AlB2-type YSi2(10-10)/cubic TiN(100) by r2SCAN+rVV10 => work per unit area to separate the interface into two free surfaces 1.21 J/m2, shortest interatomic distance across the interface 1.90 Å, junction contact potential 1.74 eV
CrB-type VB (Cmcm, #63) by r2SCAN+rVV10 => formation enthalpy -0.94 eV per atom [measured: formation enthalpy = -138.49 kJ/mol (298 K)]
Ta2Ni9Be (P4/mmm) by r²SCAN => bulk modulus B 230 GPa
tetragonal MgF2(110)/zircon-type ZrSiO4(100) by r2SCAN+rVV10 => work per unit area to separate the interface into two free surfaces 0.715 J/m2, shortest interatomic distance across the interface 2.12 Å, interfacial dipole 0.782 eV